Calculated properties

Cd2AlTaO6 in R-3 was studied in r2SCAN meta-GGA, where its electronic part of the relative permittivity at the r²SCAN level equals 4.64.
Sn4Cu4Ti3 in I-42m, No. 121 was studied in r2SCAN meta-GGA, where its electronic part of the relative permittivity at the r²SCAN level equals 30.83.